First-principles data

With MS1, we obtain for Mn8Cr in I4/mmm (remark: doubtful) a calculated energy band gap of 0.00 eV.
With r²SCAN, we obtain for WAlGe in I4mm a calculated energy band gap of 0.00 eV.
Calculations on Na4C4P3N in Fmm2 (C2-ordered) with HSE yield a calculated energy band gap of 3.73 eV.
Calculations on Ti2IrGa3 in R-3m with r²SCAN yield a calculated energy band gap of 0.00 eV.
With r²SCAN, we obtain for TaNb2Ni2Al7 in Cm (at a pressure of 8 GPa) a calculated energy band gap of 0.00 eV.
Calculations on CrTe2F in R-3m with PBEsol+DMFT yield a calculated energy band gap of 0.00 eV.
With GGA-PBEsol, we obtain for Ca2IrZnC in P4/mmm a calculated energy band gap of 0.00 eV.
With r²SCAN, we obtain for BiZnPTe in R-3m a calculated energy band gap of 0.70 eV.
With HSE, we obtain for Cu2C2N2SeS in P3m1 a calculated energy band gap of 3.06 eV.
With r²SCAN, we obtain for La4Ga3Sn in Pmm2 a calculated energy band gap of 0.00 eV.
Calculations on Sc2SbBi in R-3m with HSE yield a calculated energy band gap of 0.00 eV.
With HSE12, we obtain for NiCu6 in C2/m (+1.5% uniaxial strain along [010], other dimensions held) a calculated energy band gap of 0.00 eV.
Calculations on WIr in Cmmm (under +4.5% shear between [001] and [100]) with HSE yield a calculated energy band gap of 0.00 eV.
With HSE, we obtain for Sc4In3Te in Cmmm a calculated energy band gap of 0.00 eV.
With HSE, we obtain for Na2ZnSiTe4 in I-4 a calculated energy band gap of 2.56 eV.
Calculations on K2SBr3F3 in Fmm2 with HSE yield a calculated energy band gap of 2.62 eV.
With r2SCANh, we obtain for carbon ditelluride in P42/mnm (at a pressure of 0.5 GPa) a calculated energy band gap of 1.41 eV.
Calculations on GaAl5As6 in Pmm2 (at a pressure of 0.5 GPa) with HSE yield a calculated energy band gap of 2.08 eV.
Calculations on Mg3Nb2Se8 in C2/m with GGA-PBEsol yield a calculated energy band gap of 1.15 eV.
Calculations on CuSbAs in P213 (at a pressure of 1 GPa) with TPSS yield a calculated energy band gap of 0.00 eV.
Calculations on Y2C3N6 in R-3c (under biaxial strain of +1.2% in the (0001) plane) with HSE yield a calculated energy band gap of 5.26 eV.
Calculations on SiSn in P3m1 with HSE yield a calculated energy band gap of 1.04 eV.
Calculations on V2Se3 in R-3c with AM05 yield a calculated energy band gap of 0.00 eV.
With LAK, we obtain for BaTl2Se2O8 in R-3m a calculated energy band gap of 4.64 eV.
With evGW0@PBEsol, we obtain for Ba3As2Sb in P-62m (under biaxial strain of -1.2% in the (10-10) plane) a calculated energy band gap of 0.90 eV.
With MS-B86bl, we obtain for tin ditelluride in P63mc a calculated energy band gap of 0.00 eV.
Calculations on CH2ClI in Pna21 (at a pressure of 4 GPa) with optB86b-vdW yield a calculated energy band gap of 2.84 eV.
With r²SCAN, we obtain for SrMgSb in I4/mmm a calculated energy band gap of 0.00 eV.
Calculations on Cs4KCuO2Te in P4/mmm (on the lattice of Cs4KCuO2Se) with GW (G0W0 from r2SCAN) yield a calculated energy band gap of 1.82 eV.
Calculations on MgAl2SnO6 in P-3m1 with HSE06+D3 yield a calculated energy band gap of 1.65 eV.
With HSE, we obtain for FePt2Mn6 in C2/m (remark: not the ground state) a calculated energy band gap of 0.00 eV.
With HISS, we obtain for Nb3Ru5Ni4 in Pmmm (-3% (100) biaxial strain, out-of-plane dimension fixed) a calculated energy band gap of 0.00 eV.